Simulation summary

CoIrSi₂ [P2₁, #4] by MACE-MPA-0+D3(BJ) (machine-learned potential) => B_0 315 GPa
Al₂TiScO₆ [R3, #146] by MACE-MPA-0 (machine-learned potential) => B_0 184 GPa
TiMgB₄ [P6/mmm, #191] by DFT (LDA) => B_0 203 GPa
InAl₇P₄As₂Sb₂ [Cm, #8] by PET-OMAD-S (machine-learned potential) => B_0 66 GPa
AgCo [P4/nmm, #129] by EAM (force field) => B_0 135 GPa
NbLaGe₃ [P6₃/mmc, #194] by DFT-PBEsol => B_0 104 GPa
Ga₃Al₃As₄Sb₂ [Cm, #8] by PET-OMat-S (machine-learned potential) => B_0 57 GPa
WMoSe2Te2 [Pmn21] by PBE+D3(BJ) => B_0 48 GPa